Q: What does r2SCAN+rVV10 give for the band of the N-H stretch of NH bonded to two Si (one mode per cell) at the reacting site before the step N-HfCl3* + NH3 → N-HfCl2(NH2)* + HCl (earlier: HfCl4 binds at N-H and loses Cl as HCl) on β-Si3N4(0001) with 6.0 NH2 and 6.0 NH per nm² (1.5 nm² cell) (remark: such values missed their lab check in r2SCAN+rVV10)?
A: The harmonic vibrational frequency is 3493 cm⁻¹, the ν<sub>anh</sub> (Morse estimate) is 3328 cm⁻¹ and the harmonic vibrational frequency upon H-to-D isotopic substitution is 2553 cm⁻¹.

Task: estimate the rev-vdW-DF2 result for the band of the bend of SiH bonded to three Si (4 modes per cell) at the reacting site before the step Cl* + H* → HCl(g) (at two bonded surface atoms (Si-Cl and Ge-H)) on Si(110) surface with all other sites capped by H (cell covering 1.3 square nanometres).
Answer: intensity-weighted average harmonic wavenumber 603 cm⁻¹

Task: estimate the DFT-r2SCAN result for B on Si's site next to C on O's site in α-quartz SiO2 in P3221 (charge +1, C1 symmetry, local vibrational mode: the highest of 4, mainly a stretch of O-C) (remark: its lab check passed, but had no case like this).
Answer: harmonic frequency 1488 cm⁻¹, harmonic LVM frequency for ¹⁰B instead of ¹¹B at the defect B site 1489 cm⁻¹, harmonic wavenumber ν̃ with the defect's carbon-12 atom replaced by carbon-13 1454 cm⁻¹ and ¹⁸O-labelled mode wavenumber in the harmonic approximation (label replacing one ¹⁶O at 1.28 Å from the C of the defect) 1453 cm⁻¹

Q: What does r2SCAN+rVV10 give for the band of the O-H stretch of hydrogen-bonded OH bonded to two Hf (the higher in wavenumber of 2 such; one mode per cell) at the reacting site before the step (O)2HfCl2* + H2O → (O)2HfCl(OH)* + HCl (earlier: HfCl4 binds at O-H and loses Cl as HCl, then the grafted group loses Cl as HCl to another O-H) on hydroxylated monoclinic HfO2(-111), with 2.3 terminal OH and 2.3 bridging OH per nm² (1.3 nm² cell) (remark: such values missed their lab check in r2SCAN+rVV10)?
A: The harmonic vibrational frequency is 3471 cm⁻¹ and the harmonic vibrational frequency upon H-to-D isotopic substitution is 2528 cm⁻¹.

Q: What does rev-vdW-DF2 give for the band of the bend of OH bonded to two Al and Hf (the lower in wavenumber of 2 such; 2 modes per cell) at the reacting site after the step O-HfCl3* + H2O → O-HfCl2(OH)* + HCl (earlier: HfCl4 binds at O-H and loses Cl as HCl) on α-Al<sub>2</sub>O<sub>3</sub>(0001) (hydroxylated, bridging OH: 15.3 nm⁻²) (cell covering 1.4 square nanometres) (remark: such values missed their lab check in r2SCAN+rVV10; the product may have lower forms; less sure, as it couples to atoms that were held)?
A: The intensity-weighted average harmonic wavenumber is 831 cm⁻¹.

Task: estimate the DFT-PBEsol result for the band of the antisymmetric C-H stretch of CH3 bonded to Si (6 modes per cell) at the reacting site after the step C-H* + SiMe3(NMe2) → C-SiMe3* + HNMe2 on diamond (111) slab with every top-layer C capped by a single H (cell covering 0.9 square nanometres) (remark: the product may have lower forms).
Answer: intensity-weighted average harmonic wavenumber 3021 cm⁻¹

Q: What does RPBE at r2SCAN's lattice give for interstitial H in InGaZnO4 in P2/m (Ga and Zn ordered in rows, charge +1, C1 but nearly Cs symmetry, local vibrational mode: the 2nd highest of 3, a bend or wag of H across its bond to O)?
A: The harmonic frequency is 855 cm⁻¹.

Q: What does PBEsol at r2SCAN's lattice give for P on N's site next to interstitial H in wurtzite GaN in P63mc (charge -1, Cs symmetry, local vibrational mode: the 2nd highest of 3)?
A: The harmonic frequency is 1312 cm⁻¹.